Zr₆PtPd in #200, point defect Ti_Zr, 1/24 substitution; OFR2 (remark: doubtful: it includes the strain energy of another functional's geometry); substitution energy 0.09 eV
TiSi₄C₅ in #44, point defect N_C (next to 4 Si), 1/25 substitution; PBEsol; substitution energy -1.24 eV
Ta₃W₃C₂N₄ in #156, point defect P_N (site 3 of 4), 1/16 substitution; HSE06; substitution energy 2.65 eV
chalcopyrite silver aluminum ditelluride, point defect W_Ag, 1/8 substitution; PBEsol (remark: doubtful: a missing or small moment may come from starting with too little spin, or none); substitution energy 4.89 eV
Ag3Cu2 in P4mm, Pt substituting for Cu (site 4 of 4), 1 in 16; PBEsol; substitution energy -0.60 eV
Mg₂InBi in #59, point defect Hg_In, 1/8 substitution; WC (remark: doubtful: it includes the strain energy of another functional's geometry); substitution energy -0.36 eV
Mn₂Ni₉Sb in #123, point defect Pb_Sb, 1/4 substitution; SevenNet-l3i5 (machine-learned potential); substitution energy 1.36 eV
α-As2Te3 in C2/m, Co substituting for As (6-fold site), 1 in 12; r2SCAN+rVV10; substitution energy -0.19 eV
Nb₃S₄ in #176, point defect Br_S (6-fold site), 1/16 substitution; LDA (remark: doubtful: it includes the strain energy of another functional's geometry); substitution energy 1.81 eV
CdHg₃Te₄ in #115, point defect Au_Hg (site 2 of 2), 1/12 substitution; mBEEF (remark: doubtful: it includes the strain energy of another functional's geometry); substitution energy 0.42 eV
Bi₃TeS₂ in #164, point defect C_S (6-fold site), 1/12 substitution; r2SCAN+rVV10 (remark: doubtful); substitution energy 5.03 eV
Zr₆CuTe₂ in #157, point defect Cl_Te, 1/12 substitution; HSE06; substitution energy 1.91 eV
Mg3HgZn2S6 in Cm, Au substituting for Mg (site 2 of 3), 1 in 9; r2SCAN; substitution energy 4.54 eV
SrCu₄Sn in #216, point defect Ag_Cu, 1/16 substitution; MACE-MPA-0 (machine-learned potential); substitution energy -0.04 eV
Pd₇InSb₂As₂ in #12, point defect Ga_As, 1/8 substitution; optB88-vdW (remark: doubtful: it includes the strain energy of another functional's geometry); substitution energy 0.11 eV
HfNb2TiO8 in Pm, F substituting for O (site 4 of 8), 1 in 16; SOGGA11 (remark: doubtful: it includes the strain energy of another functional's geometry); substitution energy 0.95 eV
ScRuNiZn in #216, point defect Nb_Sc, 1/8 substitution; mBEEF (remark: doubtful: it includes the strain energy of another functional's geometry); substitution energy -0.24 eV
scheelite-type scandium orthovanadate, point defect Nb_Sc, 1/8 substitution; SCAN+rVV10 (remark: doubtful: it includes the strain energy of another functional's geometry); substitution energy 2.64 eV
Zr₃TiN₄ in #139, point defect O_N (next to 1 Ti and 5 Zr), 1/16 substitution; BEEF-vdW; substitution energy -1.68 eV
MgLaRhSi2 in I-4m2, Sn substituting for Si, 1 in 10; r2SCAN+SOC (remark: doubtful: it includes the strain energy of another functional's geometry); substitution energy 0.51 eV
U₂Ir₂In in #127, point defect Cd_In, 1/6 substitution; PBEsol; substitution energy 0.54 eV
InPO4 in I41/amd, Sn substituting for In, 1 in 6; PBEsol+D3 (remark: doubtful: it includes the strain energy of another functional's geometry); substitution energy 1.48 eV
ZrNi2In5 in C2/m, Fe substituting for Ni, 1 in 8; PET-OMat-S (machine-learned potential); substitution energy 0.92 eV
stannite copper cadmium tin selenide, point defect As_Se, 1/16 substitution; HSE06 (remark: doubtful: it includes the strain energy of another functional's geometry); substitution energy 1.52 eV
Nb₂Mo₂CN₃ in #10, point defect O_N (site 2 of 3), 1/12 substitution; HSE06; substitution energy -0.50 eV
wolframite-type ScNbO4 in P2/c, Ir substituting for Sc, 1 in 8; PBEsol; substitution energy 8.39 eV
La₈SbP₃Te₄ in #166, point defect Se_P, 1/6 substitution; r2SCAN+D3(BJ)+SOC (remark: doubtful: it includes the strain energy of another functional's geometry); substitution energy -0.75 eV
Sr₅Cu₂O₈ in #139, point defect Ba_Sr (site 2 of 2), 1/15 substitution; AM05 (remark: doubtful: it includes the strain energy of another functional's geometry); substitution energy 0.66 eV
Zr₂Al₃ in #43, point defect W_Zr, 1/12 substitution; PET-MAD-S 1.6 (machine-learned potential); substitution energy 1.72 eV
Ge₉C in #160, point defect Ga_Ge (site 8 of 9), 1/36 substitution; PBEsol; substitution energy 0.20 eV
dipalladium silicide (Pd₂Si) in #129, point defect Al_Si, 1/8 substitution; PET-OMAD-S (machine-learned potential); substitution energy -0.20 eV
HfGa2-type TiAl₂, point defect Co_Al (next to 8 Al and 4 Ti), 1/16 substitution; optB88-vdW (remark: doubtful: it includes the strain energy of another functional's geometry); substitution energy 0.24 eV